First-principles data

We ran HSEsol on the (110) face of GaSn2Sb (space group I-42d, #122) (11.2 Å film) and found that its DOS within ~0.2 eV of E_F is 0.077 states/eV per atom.

When the (10-10) face of La3Pt2NiSn3 (space group P-62m, #189) (13.1 Å film) is calculated with r2SCAN, the computed E_gap is 0.00 eV.

We ran HSE06 on the (110) face of Cs2RbFeF6 (space group Fm-3m, #225) (9.7 Å film) and found that its net magnetization is 0.50 Bohr magnetons per atom.

When an arsenic atom occupying a sulfur lattice site (As_S) in TaPt2SSe5 (space group P3m1, #156) (1 in 4) is calculated with r2SCAN+SOC, the DOS within ~0.4 eV of E_F is 0.268 states/eV per atom.

We ran SOGGA on the (100) face of ScBiO3 (space group Pnma, #62) (8.8 Å film) (remark: doubtful: it includes the strain energy of another functional's geometry) and found that its specific surface energy is 0.95 J m⁻².

When the (101) face of indium monoantimonide (space group P42/mnm, #136) (12.0 Å film) is calculated with PBEsol, the valence band maximum below the vacuum level is 4.71 eV. Measurements on InSb (F-43m) find an ionisation energy of 4.77 eV.

When a thin film exposing the (100) face of YMnPdSi2 (about 8 Å thick, with Fe for the outermost Mn) is calculated with r2SCAN, the DOS within ~0.2 eV of E_F is 0.444 states/eV per atom, the spin polarization near the Fermi level is 6.95 % and the highest spin moment of any atom is 3.554 μB.

When the (11-20) face of Cd2In2O5 (space group R3m, #160) (5.3 Å film) is calculated with HSEsol+SOC, the computed lowest direct band-gap energy E_dir is 1.810 eV.

When the (110) surface of TaCoNiAl (space group F-43m) (8.3 Å film) is calculated with r2SCAN, the work function Φ is 4.52 eV.

When the (010) face of CoNi2Te2 (space group Ibam, #72) (10.4 Å film) is calculated with HSE06, the work function Φ is 4.56 eV.

When the (110) surface of MgHfPtPd (space group F-43m) (11.4 Å film) is calculated with HSE06, the work function Φ is 4.06 eV.

When the (110) surface of chalcopyrite AgGaS2 (space group I-42d) (4.0 Å film) is calculated with LDA (remark: doubtful: it includes the strain energy of another functional's geometry), the specific surface energy is 0.49 J m⁻².

When CoPt4Ni4 (space group I4/mmm, #139) is calculated with PET-OMat-S (machine-learned potential), the formation energy is -0.05 eV per atom.

We ran PBEsol on a neutral vacant hafnium site (Va_Hf) in ordered Hf0.5Zr0.5V2 (space group F-43m, #216) (24-atom cell, from the pure elements) and found that its energy of formation is 3.46 eV.

We ran PBEsol on a zirconium atom occupying a tantalum lattice site (Zr_Ta) in HfTa2Nb3N6 (space group P-6m2, #187) (1 in 8) and found that its DOS within ~0.4 eV of E_F is 0.245 states/eV per atom.

When the (10-10) face of Ti2TaZn6 (space group P6/mmm, #191) (12.6 Å film) is calculated with r2SCAN, the work function Φ is 4.75 eV.